Simulation summary

At the PBEsol level, an interstitial hydrogen impurity at the (113) twin interface in C54 TiSi2 (solute density 1.4 per nm², axis labels chosen so that a < b < c) (remark: not checked against measurements) shows a ΔE_seg, most stable site, referenced to the like site in bulk TiSi2 (negative for binding) of -0.58 eV.